First-principles data

1. (10-11) Ni3In surface [P6_3/mmc], terminated by 2 Ni over NiIn: r2SCAN electron work function 4.33 eV
2. (100) Co2VSi surface [Fm-3m], terminated by VSi over 2 Co: r2SCAN electron work function 4.08 eV
3. YSn2 [Cmcm], (001) surface, ending in YSn2 over YSn2: r2SCAN electron work function 3.92 eV
4. Mg2Ir2Ge [Immm], (011) surface, ending in Ir over Mg: r2SCAN electron work function 4.10 eV
5. (100) Mg2ZnIn surface [P4/mmm], terminated by half a plane of Mg over ZnIn: r2SCAN electron work function 3.82 eV
6. (001) CaIrSn2 surface [Cmcm], terminated by Sn over CaIr: r2SCAN electron work function 4.07 eV
7. (111) LuNi4Au surface [F-43m], terminated by 3 Ni over Lu: r2SCAN electron work function 4.81 eV
8. (100) Tb4Fe3B6 surface [C2/m], terminated by Tb over FeB2: r2SCAN electron work function 2.53 eV